DFT results

monoclinic BaAu$_{2}$GeSe$_{2}$S$_{2}$ (space group C2, no. 5) by r2SCAN+SOC (remark: The undoped crystal's own electrons and holes change the coefficient by 10 μV/K or more up to 10¹⁸ per cm³ at 900 K, and the second set's often at heavier doping and lower temperature too. Those values hang on the gap, and on giving electrons and holes the same relaxation time. r2SCAN usually makes a gap too narrow. HSE06 gives these bands a gap of 1.38 eV) → intrinsic conductivity normalised by the relaxation time τ at 600 K 0.00051 ×10¹⁸ per Ω m s, intrinsic conductivity normalised by the relaxation time τ at 900 K 0.019 ×10¹⁸ per Ω m s